Within PET-OMat-S (machine-learned potential), Mo1 S8 Ti2 W1 (Pm) (remark: doubtful: it includes the strain energy of another functional's geometry) is found to have an enthalpy of mixing ΔH_mix from the R3m end members TiMoS₄ and TiWS₄ of -0.155 meV/atom.